DFT results

Formula, Space group, Case, Functional, Ionization energy [eV]
AgMgF3, R-3c, "(01-12) surface, ending in AgF over F, from the bulk band edges", HSE06, 7.53
MgAl2O4 spinel, Fd-3m, "(100) surface, ending in half a plane of Mg over 2 O, from the bulk band edges", r2SCAN, 6.78
orthorhombic RbGd₂CuS₄, No. 63, "(100) slab, RbGd₂CuS₄-terminated, with RbGd₂CuS₄ beneath, from the bulk band edges", HSE06, 4.93
monoclinic BaBi₂B₄O₁₀, No. 14, "(001) slab, O-terminated, with BO₃, BiO, BaBi, O, B, 2 B, O, O, 2 O, 2 O, O, O, 2 B, B, O and BaBi₂O beneath, from the bulk band edges", r2SCAN, 5.82
rhombohedral Ba₇Zr(BO₃)₆, No. 148, "(112̄0) slab, terminated by a half layer of Ba₂O₂, with Ba beneath, from the bulk band edges", HSE06, 4.59
rhombohedral CaIn₂HfO₆, No. 146, "(101̄4) slab, O-terminated, with 2 O beneath, from the bulk band edges", HSE06, 7.81
monoclinic C₁₄H₁₆CdN₂O₆S, No. 15, "(010) slab, terminated by 2 H (out of H₂S), with 2 C (out of C₆H₄O₄), 2 H, a half layer of C, 2 H, C₄H₄O₄ (out of C₆H₄O₄), S (out of H₂S) and C₂N₂ beneath, from the bulk band edges", r2SCAN+rVV10, 5.05
triclinic Ba₃P₄O₁₃, No. 2, "(010) slab, terminated by a half layer of Ba, with O beneath, from the bulk band edges", r2SCAN, 5.84
orthorhombic C₁₂H₁₂CdO₆, No. 20, "(011) slab, H-terminated, with HO beneath, from the bulk band edges", HSE06, 6.18
monoclinic Ca₂TeO₅, No. 15, "(112̄) slab, O-terminated, with 2 O beneath, from the bulk band edges", HSE06, 7.75
chalcopyrite CuBS₂, -, "(110) slab, S-terminated, with CuB beneath, from the bulk band edges", HSE06, 5.91
monoclinic Sr₂AlGeP, No. 11, "(100) slab, SrP-terminated, with Sr beneath, from the bulk band edges", r2SCAN+rVV10, 3.08
monoclinic C₄H₁₄CdCl₄N₂, No. 14, "(010) slab, Cl-terminated, with H beneath, from the bulk band edges", HSE06, 7.67
tetragonal MgCdSi₂P₄, No. 82, "(110) slab, P-terminated, with CdSi beneath, from the bulk band edges", HSE06, 6.03
double perovskite Sr₂CaMoO₆, -, "(001) slab, O-terminated, with 2 Sr beneath, from the bulk band edges", HSE06, 5.53
1:2 ordered perovskite Ba₃MgTa₂O₉, -, "(101̄0) slab, terminated by a half layer of BaMgO, with 2 O beneath, from the bulk band edges", r2SCAN, 4.94